DFT results

1. Rh(acac)(cod) adsorbed on Rh(111) precovered with 0.6 acac per nm², 1.57 nm² cell, acac: acetylacetonate, cod: 1,5-cyclooctadiene: rev-vdW-DF2 shortest bond from adsorbate Rh to surface Rh 2.99 Å, shortest bond from adsorbate C to surface Rh 2.15 Å, shortest bond from adsorbate O to surface Rh 2.10 Å, longest C-C bond length within the adsorbate 1.54 Å, longest Rh-O bond length within the adsorbate 2.12 Å, longest C-O bond length within the adsorbate 1.39 Å